According to G0W0 from r²SCAN, beta-Ga$_2$O$_3$ in C2/m (start: r²SCAN) has a minimum direct G0W0 band gap (r2SCAN starting point) of 4.93 eV and an energy difference between the lowest direct and fundamental quasiparticle gaps (G₀W₀, r²SCAN starting point) of 0.05 eV. As measured, it has a smallest direct gap of 4.9 eV (β, ARPES).